OFR2 predicts that rhombohedral Ca₂SSe (space group R3m) has a theoretical min. direct gap of 2.974 eV.
HSE06 gives hexagonal Zn₂Sr (space group P6/mmm) a heat of formation of -0.20 eV/atom.
r²SCAN+SOC predicts that tetragonal Al₂VZr (space group P4/mmm) has an average DOS within approximately ±0.2 eV of the Fermi level of 0.616 states/eV per atom.
HSE06 gives tetragonal GeSi₄C₅ (space group I-4) (on the lattice of SnSi4C5) a theoretical E_gap of 2.37 eV.
r²SCAN+D3(BJ)-ATM gives monoclinic Sn₂Ca₃SrO₈ (space group Pm) a one-third of the trace of the high-frequency dielectric tensor of 3.668 and a n∞ (orientational average) of 1.915.
HSE03 gives cubic GaAgFr₂F₆ (space group Fm-3m) (-1.5% biaxial strain in the (111) plane) a lowest ω_opt(Γ) (< 0 if imaginary) of 56.41 cm-1.
PET-MAD-S 1.6 (machine-learned potential) gives tetragonal GaZnZr₂Sc₄C₂ (space group I4/mmm) an average volume per atom of 17.8 Å³/atom.
r²SCAN+SOC gives hexagonal V₃C₂Si (space group P6₃/mmc) an average DOS within approximately ±0.4 eV of the Fermi level of 0.674 states/eV per atom.